{"compound": "ZrN", "space_group": "P63/mmc, no. 194", "system": "Vac(Zr)× center, 36-atom cell, N-rich", "method": "DFT (LDA)", "ΔE_f [eV]": 0.7}
{"compound": "BiSb3Te6", "space_group": "Cm, no. 8", "system": "Vac(Te)× center (next to 2 Bi), 30-atom cell, from the pure elements", "method": "PET-MAD-S 1.6 (machine-learned potential)", "remark": "doubtful: it includes the strain energy of another functional's geometry", "ΔE_f [eV]": 1.0}
{"compound": "WSiC2", "space_group": "P63mc, no. 186", "system": "Si(C)× center (3-fold site), 32-atom cell, from the pure elements", "method": "MACE-MPA-0 (machine-learned potential)", "ΔE_f [eV]": 2.3}
{"compound": "CoSbS", "space_group": "P213, no. 198", "system": "Vac(Co)× center, 24-atom cell, from the pure elements", "method": "DFT-PBEsol", "ΔE_f [eV]": 2.4}
{"compound": "TiWCP", "space_group": "P-6m2, no. 187", "system": "Vac(P)× center (next to 6 Ti), 32-atom cell, from the pure elements", "method": "DFT-PBE", "ΔE_f [eV]": 2.5}
{"compound": "MgZn3O4", "space_group": "Pm-3m, no. 221", "system": "Vac(Zn)× center, 32-atom cell, from the pure elements", "method": "MACE-MPA-0 (machine-learned potential)", "ΔE_f [eV]": 2.8}
{"compound": "δ-Al3Ni2", "system": "Vac(Al)× center (11-fold site), 30-atom cell, Ni-rich", "method": "RPBE", "remark": "doubtful: it includes the strain energy of another functional's geometry", "ΔE_f [eV]": 2.0}
{"compound": "WMoSe4", "space_group": "P-6m2, no. 187", "system": "Vac(Se)× center (next to 3 Mo), under -1.6% of biaxial strain in the (0001) plane, 24-atom cell, from the pure elements", "method": "MACE-MPA-0+D3(BJ) (machine-learned potential)", "ΔE_f [eV]": 2.7}